Computed values

compound & space group & case & theory & remark & result \\
\hline
the reaction CCHCHCCCH2CC* + O* → CCHCHCCCHCC* + OH* on Ir(211) & - & - & harmonic transition-state theory on optB88-vdW//rev-vdW-DF2 & the same calculation in rev-vdW-DF2 missed its lab check on barriers & log10 of the forward rate constant in s⁻¹ at 200 °C, per site at unit coverages -6.7; log10 of the forward rate constant in s⁻¹ at 300 °C, per site at unit coverages -3.4; log10 of the forward rate constant in s⁻¹ at 400 °C, per site at unit coverages -1.1; log10 of the reverse rate constant in s⁻¹ at 300 °C, per site at unit coverages -0.1 \\
Re adatom on a free-standing 1H-MoS$_{2}$ monolayer with a nearest-neighbour S divacancy in the top layer & - & at the highest point of the minimum-energy path through the sheet & r2SCAN+rVV10 & - & energy required to deform the sheet 0.83 eV \\
amorphous multicomponent oxide with In, Ga and Zn cations in a mole ratio of 1:1:4 & - & Zn atom (bonded to 5 O at 2.02 to 2.23 Å), quenched sample no. 2, free of defects & LAK on r2SCAN geometries & such values missed their lab check; a learned potential made the glass & ⁶⁷Zn NMR quadrupolar coupling parameter C_Q 9.7 MHz \\
the aqueous cleavage of the Si-N bond of Si(NH2)3-NHSiH3 (a cluster model of silicon nitride) by NH2O⁻ & - & 3 further explicit waters, etchant at 1 mol/L, associative path & LC-ωPBE-D3(BJ)/SMD//B3LYP-D4 & this method missed its lab check; ωB97M-V's Si-N barriers are far below those from measured etch rates & free energy of activation ΔG$_{act}$ (25 °C, max. rise from reactants or any prior minimum) 62.9 kJ/mol; base-10 logarithm of the per-bond Eyring rate in s⁻¹ at 25 °C and an etchant concentration of 1 mol L⁻¹ 1.8 \\
bare Cu(111) surface & - & reaction [C4H9S]* + Ru(tmm)(CO)3 → [C4H9S]Ru(tmm)(CO)2* + CO (Ru(tmm)(CO)3 = tricarbonyl(trimethylenemethane)ruthenium) at a full inhibitor layer of butanethiol (bound by BuSH → C4H9S* + ½ H2; 6.1 per nm²), 1.48 nm² supercell, gas pressure 10 Pa & transition-state theory on optB88-vdW//r2SCAN+rVV10 & not checked against measurements; from a constrained structure, not a true saddle; with estimated vibrations & base-10 logarithm of the unimolecular rate constant from the adsorbed state in s⁻¹ at 250 °C -59.0 \\
otherwise H-covered Si(001)-2×1 & - & reaction BH2* + H* → BH* + H2(g) (elimination from an adsorbed fragment; the group's H leaves with the other site's H) at the two atoms of one dimer (Si-BH2 and Si-H), 2.36 nm² cell & r2SCAN+rVV10 & the path's product lies well above the lowest & zero-point correction to ΔE$_{rxn}$, to the separated products -0.19 eV \\
hydrogenated amorphous silicon carbonitride (SiCN:H) with 21% H (modelled as Si46N32C26H28) & - & one Ne atom, at one cell's lowest site, centred 2.35 Å from the nearest atom of the undisturbed glass, closest contact Ne to H 2.38 Å & PBE0-D3(BJ) on r2SCAN+rVV10 geometries & not checked against measurements; the glass is a bond-switching model & dissolution energy (referenced to the free gas, negative if favorable) -0.04 eV \\
gas-phase ion-pair formation e⁻ + TiCl4(NCMe) → TiCl4⁻ + MeCN⁺ + e⁻ & - & NCMe: acetonitrile & r2SCAN-D4//ωB97X-D3(BJ) & not checked against measurements & E$_{th}$ (thermochemical, 0 K) 9.62 eV \\
gas-phase addition of HCHO to OsO$_{4}$ to form OsO$_{2}$(HCOO)(OH) & - & - & transition-state theory with Eckart tunneling on r2SCAN-D4//ωB97X-D3(BJ) & not checked against measurements; may be far slower at low pressure & log₁₀ of the second-order rate constant (cm³ molecule⁻¹ s⁻¹) in the infinite-pressure limit at 100 °C -22.4; log₁₀ of the second-order rate constant (cm³ molecule⁻¹ s⁻¹) in the infinite-pressure limit at 200 °C -20.5; log₁₀ of the second-order rate constant (cm³ molecule⁻¹ s⁻¹) in the infinite-pressure limit at 300 °C -19.2; log₁₀ of the second-order rate constant (cm³ molecule⁻¹ s⁻¹) in the infinite-pressure limit at 400 °C -18.2 \\
amorphous SiO$_{2}$ with 4.1 OH/nm² & - & reaction PhCOOH → C7H5O2* + H* (by O-H scission, opening one of the surface's Si-O bonds; PhCOOH = benzoic acid), 1.45 nm² supercell, gas pressure 10 Pa & transition-state theory on rev-vdW-DF2//r2SCAN+rVV10 & this method missed its lab check on sticking probabilities; one patch of a glass that a learned potential made; the slab has a lower form; with estimated vibrations & base-10 logarithm of the unimolecular rate constant from the adsorbed state in s⁻¹ at 250 °C 2.2 \\
isolated neutral Mn–Cd atom pair & - & head-on impact, CM-frame energies, lowest electronic state obtained & scalar-relativistic ωB97M-V & not checked against measurements & minimum interatomic separation R$_{min}$ in a collision at 1000 eV 0.607 Å; minimum interatomic separation R$_{min}$ in a collision at 3000 eV 0.4288 Å \\
clean Si(001)-2×1, strained by −1.5% in its plane & - & reaction Ge (adatom) + Si (top layer) → Ge (top layer) + Si (adatom) (an adatom's exchange into the top layer), 2.29 nm² cell & rev-vdW-DF2//r2SCAN+rVV10 & not checked against measurements; a bare dimer is flat rather than buckled in some state; a spin crossing wasn't calculated; its electronic state is in doubt & activation energy 1.21 eV; reverse activation energy 0.89 eV \\
amorphous InGaZnO4 (cooled at 270 K/ps) & - & Zn atom (bonded to 4 O; to 5 O without the defect; 2.58 Å from the defect) at interstitial H (charge -1; as a hydroxyl; nearest metals Zn at 2.5 Å, Ga at 2.6 Å, Zn at 2.6 Å, Ga at 2.8 Å and In at 2.8 Å) & HSE06 on r2SCAN geometries & such values missed their lab check; a learned potential made the glass; it may ionize in a larger cell; metals trap two of the electrons, and in HSE06 such forms are almost never as stable as charge +1 & ⁶⁷Zn NMR quadrupolar coupling parameter C_Q 19.8 MHz \\
O-vacancy defect in a-In-Ga-Zn-O of metal composition In:Ga:Zn = 5:1:6 (atomic) & - & realization no. 3 of the 162-atom cell & DFT (r2SCAN) & a learned potential made the glass; not checked against measurements & mean energy over all O sites relative to the most stable form found, charge +2, each only locally relaxed 1.63 eV; site-to-site standard deviation of the energy across all O sites, charge state +2, local relaxation only 0.65 eV \\
Si$_{2}$N$_{2}$O & Cmc2$_{1}$ & hydrogen in an interstitial position (H$_{i}$), spin-polarized, total moment 0 μB at charge state +1 and 1 μB at charge state 0 & HISS & a lower electronic state was found; one charge is never the lowest (negative U); one vibration describes it poorly; from an extrapolated curve; such values missed their lab check & Huang–Rhys factor S for relaxation in charge state 0 from the geometry of charge state +1 52 \\
cubic Y$_{2}$O$_{3}$ & Ia-3 & substitutional nitrogen impurity at the oxygen site (N$_{O}$), C1 geometry, q = -1 & RPBE at r2SCAN's lattice & - & mean N–Y distance (defect N to 4 Y neighbours) 2.235 Å \\
Sr-substituted polar orthorhombic HfO$_{2}$ with Sr on 3.12% of cation sites and 1.56% of the O sites vacant to compensate it & - & (001) film, in-plane biaxial strain +1%, a single quasi-random Hf$_{31}$SrO$_{63}$ configuration & HSE06 on r2SCAN+rVV10 geometries & not checked against measurements & calculated E$_{g}$ (counting any defect levels) 5.23 eV \\
gaseous MgI(OH) & - & name: hydroxoiodomagnesium & ωB97M-V//ωB97X-D3(BJ) & - & contribution of magnesium 3s atomic orbitals to the molecular orbital holding the excess electron in the relaxed anion 62 %; contribution of iodine 5p atomic orbitals to the molecular orbital holding the excess electron in the relaxed anion 10 %; added-electron orbital character not attributable to occupied free-atom shells (geometry-optimized anion) 23 %; rms radius of the added electron's orbital at the anion equilibrium geometry 2.4 Å \\
WSi$_{2}$–N–WSi$_{2}$ sandwich with C11b-structure (110) leads and 7.1 interlayer atoms per nm² & - & written bottom/top, parallel close-packed rows & PBEsol + Landauer transport & the same calculation in r2SCAN missed its lab check on sharp joins of pure metals; an idealized interface; sensitive to the cell, as the crystal has few channels; a lower structure may exist & specific resistance (resistance × area) 11.8 fΩ m²; 1 − T̄ (T̄ = mean electron transmission probability) 61.9 %; Landauer conductance divided by cross-sectional area 0.05226 ×10¹⁵ S/m² \\
amorphous HfSiO$_{4}$ with one added Mo atom & - & charge q = +1, E$_{F}$ − E$_{VBM}$ = E$_{g}$/2, mean of the per-cell minimum-energy sites & HSE06 on r2SCAN geometries & not checked against measurements; a learned potential made the glass & solution energy relative to an isolated Mo atom -3.03 eV \\
clean m-HfO$_{2}$(001) & - & etch step NF3(g) → F (on 2 Hf) + NF2 (on 1 Hf) (NF3 breaking its N-F bond), 1.06 nm² surface cell & rev-vdW-DF2//r2SCAN+rVV10 & not checked against measurements; the surface is metastable, as it has a lower form & initial-state adsorption energy E$_{ads}$ (negative values indicate binding) -0.33 eV \\
non-crystalline Si$_{3}$N$_{4}$ with 4.3 surface NH$_{2}$ and 4.3 surface NH per square nanometer & - & reaction NH2* + pyrrole → NC4H4* + NH3, 1.16 nm² supercell, gas pressure 10 Pa & transition-state theory on optB88-vdW//r2SCAN+rVV10 & r2SCAN+rVV10 missed its lab check on sticking probabilities; its edge-sharing tetrahedra may be unusually reactive; one patch of a glass that a learned potential made; the slab has a lower form; with estimated vibrations & log₁₀ of the net reaction rate per surface site (s⁻¹) at 150 °C, side reactions ignored -10.5; log₁₀ of the net reaction rate per surface site (s⁻¹) at 250 °C, side reactions ignored -8.6; log₁₀ of the net reaction rate per surface site (s⁻¹) at 350 °C, side reactions ignored -7.2; log₁₀ of the net reaction rate per surface site (s⁻¹) at 450 °C, side reactions ignored -6.3 \\
gas-phase dissociative electron attachment e⁻ + tBuCHO → CH3C(CH2)(CH3)CHO⁻ (rearranged) + H & - & parent molecule: 2,2-dimethylpropanal & CCSD(T)//ωB97X-D3(BJ) & not checked against measurements & E$_{th}$ (thermochemical, 0 K) 3.28 eV \\
NiSi(111) slab with one Sn atom substituted at the Si site 0.3 Å below its Ni/Si-terminated surface & - & b < a < c setting & r2SCAN+rVV10 on rescaled rev-vdW-DF2 geometries & the same calculation in rev-vdW-DF2 missed its lab check on pure metals & substitution energy E$_{sub}$ (Sn from solid α-Sn, Si to solid Si) -0.19 eV; impurity segregation energy, E(this site) − E(same site type 4.9 Å deep) -1.49 eV \\